an orthorhombic ScPd₄Au(100) slab [Cmmm] (film 8.0 angstroms in thickness) was studied in MVS, where its density of electronic states g(E) within roughly 0.2 eV on either side of the Fermi level equals 0.412 states/eV per atom. Within optPBE-vdW, Al substituting for Si in LaPdSi [P63/mmc] (1 in 8) is found to have a density of electronic states g(E) within roughly 0.4 eV on either side of the Fermi level of 0.802 states/eV per atom.